DFT results

We ran r²SCAN on YMg6Zn6 [Immm, no. 71] and found that its elastic stiffness constant C11 is 119 GPa, its elastic stiffness constant C12 is 38.9 GPa, its elastic stiffness constant C13 is 27.8 GPa, its elastic stiffness constant C22 is 131 GPa, its elastic stiffness constant C23 is 16.7 GPa and its elastic stiffness constant C33 is 140 GPa.